DFT results

Within PBEsol, Pb₃FeMn₂ [Cmmm] is found to have a near-Fermi-level density of states (DOS, window half-width ≈ 0.2 eV) of 0.642 states/eV per atom, a spin polarization ratio near the Fermi energy of -7.09 %, a max. atomic spin moment ms of 2.471 Bohr magnetons, an orbital moment of the most magnetic element of 0.061 Bohr magnetons, a GH of 52.89 GPa and a Hill Young's modulus EH of 132.7 GPa.

ordered Sr₂Zn₀.₅Cd₀.₅Si₂OS₆ [P4̄] (uniaxial strain ε = +1% along [100]) was studied in HSE06, where its calculated electronic band gap equals 4.33 eV.